First-principles data

Q: What does LC-ωPBE-D3(BJ)/SMD//B3LYP-D4 give for the Ge-Ge bond oxidation of GeH(GeH3)(OH)-GeH3 (germanium cluster model) by H2O2 with NH3 in aqueous solution (microsolvated by 3 additional waters, 1 M etchant with its components preassociated, oxidation in a single step) (remark: this method missed its lab check; the change with temperature is unreliable; ωB97M-V's barriers for Ge and SiGe are far above those from measured etch rates)?
A: The log10 of the Eyring rate constant per bond (s⁻¹) at 80 °C and 1 M preassociated etchant is -8.8.

Task: estimate the ωB97M-V/C-PCM//B3LYP-D4 result for the aqueous cleavage of the Ge-Ge bond of GeH3-GeH3 (a cluster model of germanium) by F⁻ with NH4⁺ (1 M pre-complexed etchant, +3 explicit H2O, direct reaction, no adduct formed) (remark: this method missed its lab check; the change with temperature is unreliable; ωB97M-V's barriers for Ge and SiGe are far above those from measured etch rates).
Answer: log10 of the Eyring rate constant per bond (s⁻¹) at 80 °C and 1 M preassociated etchant -9.7

Task: estimate the LC-ωPBE-D3(BJ)/SMD//B3LYP-D4 result for the attack of HF2⁻, accompanied by NH4⁺, that cleaves the Si–N bond of Si(CH3)(NH2)2-NHSiH3 (a molecular model of SiCN) in water (explicit solvation by 3 extra waters, 1 molar etchant in preassociated form, associative channel) (remark: this method missed its lab check; the change with temperature is unreliable; probably overstates the barrier, as another protonated group would leave first; another path, with a much lower barrier, may be taken instead; ωB97M-V's Si-N barriers are far below those from measured etch rates).
Answer: log10 of the Eyring rate constant per bond (s⁻¹) at 80 °C and 1 M preassociated etchant 7.1

Task: estimate the r2SCAN-D4/SMD//B3LYP-D4 result for the aqueous-phase Si–O bond cleavage of Si(NH2)(OH)2–OSiH3 (silicon oxynitride cluster) by HF alongside H3PO4 (explicit solvation by 3 extra waters, 1 molar etchant in preassociated form, associative channel) (remark: this method missed its lab check; the change with temperature is unreliable; probably overstates the barrier, as another protonated group would leave first).
Answer: log10 of the Eyring rate constant per bond (s⁻¹) at 80 °C and 1 M preassociated etchant 4.8 and log10 of the Eyring rate constant per bond (s⁻¹) at 160 °C and 1 M preassociated etchant 6.3

Task: estimate the LC-ωPBE-D3(BJ)/SMD//B3LYP-D4 result for the aqueous cleavage of the Sc-O bond of Sc(OH)2(H2O)-OSi(OH)3 (a cluster model of a silicate of Sc) by water (3 further explicit waters, in pure water, hydrolysis) (remark: this method missed its lab check; the change with temperature is unreliable; the metal has fewer neighbors than in many solids, so may react far more easily than its film; the metal may hold too few waters; ωB97M-V's barriers on metals are below measured ones; forms with a further bridge, which can be much lower, were left out).
Answer: log10 of the per-bond transition state theory rate in s⁻¹ at 80 °C in pure H2O 4.7 and log10 of the per-bond transition state theory rate in s⁻¹ at 160 °C in pure H2O 5.9

Task: estimate the LC-ωPBE-D3(BJ)/SMD//B3LYP-D4 result for the oxidative attack of H2O2 on the Si–Si bond of Si(SiH3)F2–SiH3 (a cluster representing silicon) in water (4 extra explicit H2O, [etchant] = 1 M, multistep oxidation pathway) (remark: this method missed its lab check; the change with temperature is unreliable).
Answer: log10 of the reaction rate per bond in 1/s from the Eyring equation at 80 °C with 1 M etchant 0.4

Q: What does ωB97M-V/C-PCM//B3LYP-D4 give for the breaking of the Si-Ge bond in a cluster model of SiGe, SiH2(GeH3)-GeH3, on reaction with NH2O⁻ in the aqueous phase (3 additional explicit water molecules, 1 M etchant, associative mechanism) (remark: this method missed its lab check; the change with temperature is unreliable; ωB97M-V's barriers for Ge and SiGe are far above those from measured etch rates)?
A: The log10 of the reaction rate per bond in 1/s from the Eyring equation at 80 °C with 1 M etchant is 6.6.

Task: estimate the r2SCAN-D4/SMD//B3LYP-D4 result for nucleophilic cleavage of the Si–Br bond in Si(SiH3)3–Br (a cluster model for Si following a halogen etch) by the F⁻ anion in aqueous media (3 additional explicit water molecules, 1 M etchant, associative mechanism) (remark: this method missed its lab check; the change with temperature is unreliable; rough, as its top isn't a saddle).
Answer: log10 of the reaction rate per bond in 1/s from the Eyring equation at 80 °C with 1 M etchant 6.0

Q: What does DLPNO-CCSD(T)/CBS//B3LYP-D4 plus ωB97M-V/SMD solvation give for the wet-etch step in which aqueous F⁻ breaks the Si-O bond of the SiO2 cluster model Si(OSiH3)(OH)2-OSiH3 (2 additional explicit water molecules, 1 M etchant, associative mechanism) (remark: this method missed its lab check; the change with temperature is unreliable)?
A: The log10 of the reaction rate per bond in 1/s from the Eyring equation at 80 °C with 1 M etchant is 3.2.

Task: estimate the r2SCAN-D4/SMD//B3LYP-D4 result for the aqueous cleavage of the Ge-O bond of Ge(GeH3)2(OH)-OGeH3 (a cluster model of germanium's native oxide) by HF with H3O⁺ (1 M pre-complexed etchant, +3 explicit H2O, direct reaction, no adduct formed) (remark: this method missed its lab check; the change with temperature is unreliable; a lower path may exist).
Answer: log10 of the Eyring rate constant per bond (s⁻¹) at 80 °C and 1 M preassociated etchant 8.0

Q: What does r2SCAN-D4/SMD//B3LYP-D4 give for the aqueous cleavage of the Si-Si bond of SiH2-SiH2 in the ring SiH2(SiH2)5 (a cluster model of amorphous silicon) by HF (3 further explicit waters, etchant at 1 mol/L, associative path) (remark: this method missed its lab check; the change with temperature is unreliable)?
A: The log10 of the reaction rate per bond in 1/s from the Eyring equation at 80 °C with 1 M etchant is -3.3.

Q: What does r2SCAN-D4/SMD//B3LYP-D4 give for the Si–Ge bond-breaking reaction of the SiGe model cluster Si(GeH3)(OH)2-GeH3 with HF and HCl in water (explicit solvation by 3 extra waters, 1 molar etchant in preassociated form, associative channel) (remark: this method missed its lab check; ωB97M-V's barriers for Ge and SiGe are far above those from measured etch rates)?
A: The log10 of the Eyring rate constant per bond (s⁻¹) at 25 °C and 1 M preassociated etchant is 0.2.